Hf<sub>2</sub>OsRh in Fm-3m / DFT-r2SCAN / volumetric mass density: 15.81 g/cm³ / energy relative to competing phases: 40 meV/atom / atomisation energy per atom: 7.42 eV per atom / density of states at the Fermi level: 0.80 per eV per atom
O<sub>8</sub>Sn<sub>3</sub>Ti in Immm / DFT-HSE06 / volume: 11.6 Å³/atom